compound  symmetry  system  theory  adsorption energy of OH by HSE06 [eV]
(0 0 1) mullite-type Bi2Al4O9 surface  -  slab: large  the study of adsorption in HSE06 (starting from r2SCAN's structures)  2.12
Ca5Sb4O15  P-3c1  (0001) surface, slab: large  the study of adsorption in HSE06 (starting from r2SCAN's structures)  2.11
(0 1 0) GaAlO3 surface  Pna21, orthorhombic  -  the study of adsorption in HSE06 (starting from r2SCAN's structures)  0.46